Computed values

At the HSE06+D3(BJ)//r²SCAN+rVV10 level, a cluster of 4 W atoms on the bare AlN(10-10) surface (lowest form found, unreacted with the surface) (remark: the same calculation in r2SCAN+rVV10 missed its lab check) shows a binding energy per atom against isolated adatoms (positive if bound) of 1.91 eV, a binding energy per atom against free atoms (positive if bound) of 5.29 eV and an energy to split into adsorbed clusters of 2 and 2 atoms of 2.07 eV.

According to HISS, Si dangling bond back-bonded to two Si and one O near the interface of the HfO2/SiO2/Si(001) stack (0.5 Å into the Si from interface 4, the lower (001) face of Si against SiO2, total charge 0, reaction: Si• + H2 → Si-H + H) (remark: one path at one site in one model; the released atom ends up bonded, not free; the same calculation in HSE06 missed its lab check) has an energy of the initial state relative to the neutral dangling bond alone and H2 in the gas of -0.15 eV, an energy of the transition state relative to the neutral dangling bond alone and H2 in the gas of 0.86 eV and a reaction energy from separated reactants to separated products of 0.82 eV.

According to optB88-vdW//r²SCAN+rVV10, an inhibitor layer of 3-hexyne (bound by hexyne → C6H9* + ½ H2) on clean Co(0001) surface (1.47 nm² cell) (remark: r2SCAN+rVV10 missed its lab check on layers' densities and losses) has a saturation coverage (until sites run out or further molecules gain over 2.0 eV less than the first) of 3.4 molecules per nm².

According to HSE06 on r²SCAN geometries, a Zn atom (bonded to 4 O at 1.96 to 2.07 Å) in amorphous ternary oxide containing indium and zinc in a mole ratio of 1 to 3 (defect-free, quenched sample 4) (remark: such values missed their lab check; a learned potential made the glass) has a quadrupole coupling C_Q of ⁶⁷Zn of 34.1 MHz.

At the GGA-PBEsol level, TiP-type HfP (P63/mmc) (r2SCAN structure) shows a ballistic conductance per area (across the (0001) plane) of 0.223 ×10¹⁵ S/m², a ballistic conductance per area (across the (10-10) plane) of 0.306 ×10¹⁵ S/m², a ballistic conductance per area (across the (11-20) plane) of 0.311 ×10¹⁵ S/m² and a ballistic conductance per area (across the (10-11) plane) of 0.301 ×10¹⁵ S/m².

At the RPBE on r²SCAN+rVV10 geometries level, one K atom on free-standing graphene with a trivacancy (remark: the same calculation in r2SCAN+rVV10 missed its lab check) shows a binding energy (at its deepest site, against the free atom, positive if bound) of 2.12 eV, an energy relative to the free atom (at the transition state for passing through) of 2.68 eV, an energy relative to an adatom on the pristine sheet (at its deepest site) of -1.23 eV and an energy relative to an adatom on the pristine sheet (at the transition state for passing through) of 3.57 eV.

At the PBE0-D3(BJ)/SMD//B3LYP-D4 level, the aqueous oxidation of the Si-Si bond of SiH-Si at a corner of a ten-atom cage cut from silicon and capped with H, as on a (111) face (a cluster model of silicon) by peracetic acid (3 further explicit waters, etchant at 1 mol/L, one-step oxidation) (remark: this method missed its lab check; the change with temperature is unreliable) shows a log10 of the Eyring rate per bond in s⁻¹ (80 °C, 1 mol/L of etchant) of -4.3.

According to HSE06-D3(BJ)//r²SCAN+rVV10 with a ωB97M-V cluster correction, the etch step (*Ge)(*Si)(*SiF)SiF + HF(g) → (*Ge)(*SiF)SiF2 + *SiH (HF breaking the Si-Si back bond; Ge in place of one of the site's Si neighbours) on Si(100)-(2×1), with one F on each dimer atom (1.18 nm² cell) (remark: r2SCAN+rVV10 missed its lab check on barriers) has an activation barrier (from the adsorbed state) of 1.71 eV, a transition-state energy (relative to the separated reactants) of 1.35 eV and a reverse barrier of 2.15 eV.

According to r²SCAN on HSE06 geometries, substitutional Fe on the Si site in 4H-SiC (P63mc) (4H polytype, charge 0, spin 2, on the hexagonal site of Si, about Cs symmetry, nucleus: C with 3 Si at 1.85 to 1.86 Å and 1 Fe at 1.98 Å, 1.98 Å from the atom with the most spin) (remark: in a test radical the isotropic part was over 25% off the all-electron value) has an isotropic ¹³C hyperfine coupling a of 9.03 MHz and an axial ¹³C hyperfine coupling b (A∥ = a + 2b) of 4.34 MHz.

At the PBEsol on HSE06 geometries level, the model's 7 O atoms bonded to one Hf and one Si in the amorphous SiO2 in a stack of HfO2 (orthorhombic, (100) orientation) on SiO2 (amorphous) (remark: atoms' shifts narrowly missed their lab check; one small model of the interface; includes this model's interface dipole) shows a mean initial-state O 1s binding-energy shift (relative to the mean line inside the orthorhombic HfO2) of -0.78 eV, a lowest initial-state O 1s binding-energy shift (relative to the mean line inside the orthorhombic HfO2) of -1.09 eV and a highest initial-state O 1s binding-energy shift (relative to the mean line inside the orthorhombic HfO2) of -0.22 eV.

At the PBE0-D3(BJ)//ωB97X-D3(BJ) level, the gas-phase dissociation GeCl2(NHMe2) → GeCl2 + HNMe2 (remark: not checked against measurements) shows a bond dissociation energy at 0 K of 1.17 eV.

At the optB88-vdW//rev-vdW-DF2 level, Pt7Zn12 (Pbam) (remark: not checked against measurements) shows a formation energy of -0.5 eV/atom.

According to rev-vdW-DF2, Ir(CH2CHCH2)(ad) + O(ad) → Ir(ad) + CH2CH(CH2)O(ad) on Ir(211) (remark: this method missed its lab check; the saddle is only one stage's, and another may be higher; DFT didn't follow the whole path) has an activation barrier from the separately adsorbed reactants of 2.46 eV.

At the GGA-PBEsol level, LiCu2Ge (Fm-3m) (remark: not checked against measurements) shows a squared Drude plasma energy of 58.7 eV².

At the r²SCAN+rVV10 level, lanthanum-doped wurtzite AlN (8.33% of cation sites) ((0001) film at -3% biaxial strain, one quasi-random Al44La4N48 cell) shows a mean Bader charge of Al of 2.50 e, a mean Bader charge of La of 1.78 e and a mean Bader charge of N of -2.44 e.

At the r²SCAN+rVV10 level, Sb adatom on a free-standing 1H-MoTe2 monolayer containing a single top-layer Te vacancy (where it lands from above) shows a Bader charge of Sb of -0.13 e, a Hirshfeld moment of Sb of 0.05 μB, a net spin moment of 1 μB and a shortest Sb-Mo distance of 2.77 Å.

According to harmonic transition-state theory on rev-vdW-DF2, the dissociation of adsorbed SiH2F2 into adsorbed SiHF2 and H on Mo(321) (remark: this method missed its lab check on barriers; it probably has a faster way to split) has a log10 of the forward rate constant in s⁻¹ (200 °C) of 13.0, a log10 of the forward rate constant in s⁻¹ (300 °C) of 13.0, a log10 of the forward rate constant in s⁻¹ (400 °C) of 13.0, a log10 of the backward rate constant in s⁻¹ (300 °C, per site at unit coverages) of 6.0 and a log10 of the reaction probability per collision from the gas (300 °C) of 0.0.

At the r²SCAN level, a F interstitial defect paired with a H interstitial defect in cubic In2O3 (charge 0, C1 symmetry, local vibrational mode: the 5th highest of 6, mostly of atoms other than the defect's H and F) (remark: its lab check passed, but had no case like this; may lie within the host's longitudinal optical band) shows a harmonic wavenumber of 655 cm-1 and a harmonic wavenumber (¹⁸O in place of ¹⁶O at an O 2.51 Å from the defect's F) of 641 cm-1.

According to HSE06 ΔSCF on r²SCAN geometries, a Ga atom (neighbours O at 1.80, 1.81, 1.86 and 1.94 Å; nearest metal Zn at 3.16 Å; 2.41 Å from the defect) at interstitial H (charge +1; as a hydroxyl; nearest metals Ga at 2.4 Å, Zn at 2.5 Å, Zn at 2.6 Å, Zn at 2.8 Å and Ga at 2.9 Å) in amorphous In-Ga-Zn-O (In:Ga:Zn = 1:1:2) (remark: not checked against measurements; a learned potential made the glass; without the cell's charged background, about 0.2 eV higher per unit of positive charge) has a core-level Ga 2p binding-energy shift (relative to its element's mean in the defect-free film) of 0.23 eV.

At the r²SCAN ΔSCF level, an In atom (neighbours O at 2.10, 2.18, 2.20, 2.24 and 2.27 Å; H at 1.87 Å; nearest metal In at 2.98 Å; 1.87 Å from the defect) at an O vacancy holding two H (charge 0; as two H on metals; the missing O was bonded to 3 In; nearest metals In at 1.9 Å, In at 2.2 Å, In at 2.3 Å, Zn at 2.9 Å and Zn at 3.2 Å) in amorphous In-Ga-Zn-O (In:Ga:Zn = 4:2:3) (remark: not checked against measurements; a learned potential made the glass) shows a core-level In 3d binding-energy shift (relative to its element's mean in the defect-free film) of -0.28 eV.

According to HSE06 on r²SCAN+rVV10 geometries, an anatase cell of 16 TiO2 units with 1 Y and 1 Ta occupying Ti positions (lowest arrangement found, stress-free) (remark: the same calculation in r2SCAN+rVV10 missed its lab check; the rutile cell can't hold a distortion that may lower it; these methods wrongly put other TiO2 phases below rutile) has an energy relative to the rutile phase of -83.7 meV per formula unit.

At the harmonic transition-state theory on optB88-vdW//rev-vdW-DF2 level, the reaction star-C4* → CCC* + C* on Al/Sc-terminated Al3Sc(111) (star-C4: three bare carbon atoms around a fourth) (remark: the same calculation in rev-vdW-DF2 missed its lab check on barriers) shows a log10 of the forward rate constant in s⁻¹ (200 °C) of -5.8, a log10 of the forward rate constant in s⁻¹ (300 °C) of -2.4 and a log10 of the forward rate constant in s⁻¹ (400 °C) of 0.0.

According to r²SCAN+rVV10 with PBEsol's Born charges and ε∞, a (111) SrTiO3/BaZrO3 perovskite SL (3 and 1 cation planes in turn, stress-free, space group R3, pseudocubic axes a ≤ b ≤ c, single domain at 0 K and fixed strain) (remark: this method missed its lab check; functionals disagree on how polar it is; the cell is polar, so this may be a frozen ferroelectric's response; omits the quantum motion that keeps real SrTiO3 non-polar) has a lowest principal static permittivity of 214, a middle principal static permittivity of 580 and a highest principal static permittivity of 660.

According to GGA-PBEsol, TiO2:Al (rutile, 2 Al_Ti + 1 V_O in 8 f.u.) (lowest arrangement found, (100) film at +2% biaxial strain, space group P1, the ideal rutile cell's axes) (remark: the same calculation in PBEsol on the r2SCAN+rVV10 structure missed its lab check) has an optical permittivity along a of 5.39, an optical permittivity along b of 5.61 and an optical permittivity along c of 6.44.

At the HSE06 (relaxed in HSE06) level, O_i defect in amorphous In-Ga-Zn oxide, cation ratio In:Ga:Zn = 1:3:6 (at a site where it rests at charge 0 as a peroxide ion, with O bonded to Ga at 1.95 Å, Zn at 2.00 Å, Zn at 2.23 Å, and O bonded to In at 2.31 Å, In at 2.36 Å, Fermi level at the conduction band minimum, against ½O2) (remark: a learned potential made the glass; not checked against measurements, and a related check on crystals missed; one site in one model; includes a lasting rearrangement of the glass) shows a formation energy (charge -2) of -1.26 eV.

At the r²SCAN molecular dynamics level, the recoil ejection of TiO from the surface of O/TiN(100) at a coverage of 2.8 atoms/nm² on the initially bare surface (kick along the outward normal to the group TiO as a whole, which has 5 Ti-N bonds to the surface and whose Ti lies 1.65 Å below the highest atom, 0.71 nm² cell at 0 K, one trajectory after a recoil of 7.482 eV) shows a largest displacement in the slab (as the TiO comes clear) of 0.24 Å.

At the r²SCAN level, an O vacancy holding one H in amorphous In-Ga oxide (In:Ga = 1:1) (24 sampled sites that can trap electrons, Fermi level at the conduction band minimum) (remark: a learned potential made the glass; not checked against measurements) shows a share of sites whose stable charge is +1 of 100 %.

At the GGA-PBEsol level, perovskite CaTiO3 ((111) film clamped to the lattice of SrRuO3, space group Pc) (remark: not checked against measurements) shows a lowest zone-center optical phonon (20-atom cell, no LO-TO splitting) of 75 cm-1 and a highest zone-center optical phonon (20-atom cell, no LO-TO splitting) of 776 cm-1.

According to r²SCAN, Mn substituting for Co at the coincidence interface of Si-terminated CoSi2(111) with β-Si3N4(0001) (one solute atom per 0.49 nm², matched at 4:1 surface cells, rotated by 0°, Si3N4 strained by -1.2% and -1.2%) (remark: not checked against measurements; an idealized interface, with no sites tried inside the Si3N4) has a segregation energy from a substitutional site in bulk CoSi2 (negative if bound) (most stable site) of -0.59 eV.

According to LDA, TiO2 anatase ((100) film at +1% biaxial strain, space group Imma, the ideal anatase cell's axes, single domain at 0 K and fixed strain) (remark: the same calculation in r2SCAN+rVV10 missed its lab check) has a permittivity between fields of ±1 MV/cm (normal to the film) of 48.1, a polarization induced by 1 MV/cm (normal to the film) of 4.17 μC/cm² and an energy density stored at 1 MV/cm (normal to the film) of 2.08 J/cm³.

According to r²SCAN, an In atom (bonded to 5 O; 3.71 Å from the defect) at interstitial H (charge +1; as a hydroxyl; nearest metals In at 2.7 Å, In at 2.7 Å, In at 2.8 Å, In at 3.2 Å and Ga at 3.4 Å) in amorphous In-Ga-Zn-O (In:Ga:Zn = 2:1:1) (remark: such values missed their lab check, which had only other elements; a learned potential made the glass) has a quadrupole coupling C_Q of ¹¹⁵In of 169 MHz and a field-gradient asymmetry η of 0.50.

According to harmonic transition-state theory on RPBE//rev-vdW-DF2, the reaction CH3CH(CH2)O* → CH3CH(CH)O* + H* on Si/Ti-terminated C54-TiSi2(131) (axes a < b < c) has a log10 of the forward rate constant in s⁻¹ (200 °C) of 3.3, a log10 of the forward rate constant in s⁻¹ (300 °C) of 5.0, a log10 of the forward rate constant in s⁻¹ (400 °C) of 6.2 and a log10 of the backward rate constant in s⁻¹ (300 °C, per site at unit coverages) of 8.1.